Computed values

We ran HSE06 on a neutral boron interstitial in Ti3ZnN (Pm-3m) (35-atom cell, from the pure elements) (remark: doubtful: it includes the strain energy of another functional's geometry) and found that its ΔEf is 0.2 eV.

We ran LDA on a neutral vacant chromium site in HfWCr4 (F-43m) (24-atom cell, from the pure elements) and found that its ΔEf is 2.6 eV.

We ran AM05 on Sc4BiTe3 (Cmmm) and found that its DOS within ~0.4 eV of EF is 0.721 states/eV per atom.

We ran PBEsol on the (0001) surface plane of Rh3In4 (R-3m) (21.7 Å film) and found that its DOS within ~0.2 eV of EF is 0.486 states/eV per atom.

We ran r²SCAN on the (11-20) surface plane of Ga4BAs3Sb2 (R3m) (6.0 Å film) and found that its surface energy is 0.7 J/m^2.

When a cobalt atom occupying a nickel lattice site in NbNi2Al5 (C2/m) (1 in 8) is calculated with PBEsol, the substitutional energy is 0.0 eV.

We ran r²SCAN on Sc4Ni8Pt8ZnAu3 (Fmm2) and found that its DOS within ~0.4 eV of EF is 0.712 states/eV per atom and its alloy formation enthalpy from the Imm2 parent compounds ScNi2Pt2Au and ScNi2Pt2Zn is -8.076 meV per atom.

When a neutral hydrogen interstitial in Sr4RuFeO8 (Cmmm) (28-atom cell) is calculated with PBEsol (remark: doubtful: the cell isn't fully relaxed), the DOS within ~0.4 eV of EF is 0.398 states/eV per atom, the spin polarization near the Fermi level is -3.97 %, the total spin moment per cell is 8.298 Bohr magnetons and the maximum local spin moment is 3.368 Bohr magnetons.

We ran PET-OMat-S (machine-learned potential) on the (100) surface of WFeIr2 (I4/mmm) (5.7 Å film) and found that its surface energy is 3.1 J/m^2.

We ran LDA on Fe7GaAl4 (P-3m1) and found that its DOS within ~0.4 eV of EF is 0.766 states/eV per atom, its spin polarization near the Fermi level is -36.09 % and its maximum local spin moment is 2.289 Bohr magnetons.

We ran PBEsol on ZrPtSi (P31m) and found that its lattice parameter along the a axis is 6.554 Å and its c is 3.900 Å.

When RuPdGeSi (Pmn21) is calculated with PBEsol, the average volume per atom is 14 A^3/atom.

When the (110) surface plane of NiAu4Zn3 (P4/mmm) (4.4 Å film) is calculated with AM05, the calculated band-gap energy is 0.0 eV.

We ran r²SCAN on YbNi2Si2 (I4/mmm) (remark: doubtful) and found that its DOS within ~0.2 eV of EF is 1.327 states/eV per atom.

We ran BEEF-vdW on a neutral vacant bismuth site in Sc8Bi3AsTe4 (R-3m) (32-atom cell, from the pure elements) (remark: doubtful: it includes the strain energy of another functional's geometry) and found that its ΔEf is 2.3 eV.

When CaMg3C6 (Pm) is calculated with r²SCAN, the direction-averaged hole mass mh (harmonic mean) is 1.425 m_0, the isotropic shear modulus μ (Hill approximation) is 33.00 GPa, the modulus of elasticity (Hill average) is 87.76 GPa, the alloy formation enthalpy from the Pnnm parent compounds Mg2C3 and Ca2C3 is 23.9 meV per atom, the Voigt-Reuss-Hill Poisson ratio ν_VRH is 0.330 and the longitudinal sound velocity vl (polycrystalline) is 7.588 km s⁻¹.

When the (10-10) surface of Rb2LiCrI6 (P-3m1) (20.5 Å film) is calculated with HISS, the maximum local spin moment is 3.336 Bohr magnetons.

We ran PBEsol+DMFT on a copper atom occupying a manganese lattice site in Na2MnGeO4 (Pc) (1 in 4) and found that its largest persistent d-electron local moment in the paramagnet is 4.821 Bohr magnetons and its largest instantaneous d-shell magnetic moment is 4.839 Bohr magnetons.

We ran PBEsol on CaMgAu4In2 (R-3m) and found that its bulk modulus K is 81 GPa.

When the (100) surface of Zr2Co2Al (P4/mbm) (3.4 Å film) is calculated with SOGGA, the calculated band-gap energy is 0.0 eV.

We ran PBEsol on the (001) surface plane of Zr2AuC (Cmcm) (7.0 Å film) and found that its vacuum work function is 4.0 eV.

When C substituting for N in Zr2VPdN (P4/mmm) (1 in 6) is calculated with HISS (remark: doubtful: the cells may be in different spin or electronic states, so their differences needn't come from the stated change), the DOS within ~0.4 eV of EF is 0.367 states/eV per atom and the total spin moment per cell is 14.39 Bohr magnetons.

We ran PBEsol on a lanthanum atom occupying a radium lattice site in RaSrHfSnO6 (F-43m) (1 in 4) (remark: doubtful: the cell's symmetry or starting geometry may have kept it from a lower structure) and found that its substitutional energy is 0.8 eV.

When a tellurium atom occupying a sulfur lattice site in Cs4SSe (R-3m) (1 in 4) is calculated with LDA (remark: doubtful: it includes the strain energy of another functional's geometry), the substitutional energy is 0.3 eV.